{"formula": "Ca3SrLiC6N3", "sg": "R3m, rhombohedral", "xc": "r2SCAN", "volume [Å³ per atom]": 13.5}
{"formula": "Sb8Te3", "sg": "R-3m", "xc": "PBE", "volume [Å³ per atom]": 32.6}